Simulation summary

Within ωB97M-V//ωB97X-D3(BJ), gaseous AlCl3(PMe3) (name: trichloro(trimethylphosphine)aluminium) (remark: the ion is at best metastable) is found to have an Al 3s character of the added electron's orbital in the dissociated anion of 37 %, an Al 3p character of the added electron's orbital in the dissociated anion of 31 %, a Cl 3p character of the added electron's orbital in the dissociated anion of 24 %, a fraction of the fragmented anion's excess-electron orbital lying outside the occupied free-atom shells of 6 % and an rms radius of the added electron's orbital after fragmentation of the anion of 2.0 Å.